{"formula": "trigonal Mo2 S2 Se1 Te1", "sg": "No. 156", "case": "-2% uniaxial strain along [0001]", "xc": "GW (G0W0 from PBE)", "remark": "doubtful", "calculated VBM–CBM gap [eV]": 0.56}